First-principles data

r2SCAN-D4//ωB97X-D3(BJ) gives the gas-phase dissociative electron attachment e⁻ + SnPhCl3 → SnPhCl2⁻ + Cl (remark: not checked against measurements) a thermodynamic threshold (T = 0 K) of 0.49 eV.
PBE0-D3(BJ)//ωB97X-D3(BJ) gives the gas-phase ion-pair formation e⁻ + NiH(acac) → NiH⁺ + acac⁻ + e⁻ (acac: acetylacetonato) (remark: not checked against measurements) a thermodynamic threshold (T = 0 K) of 9.36 eV.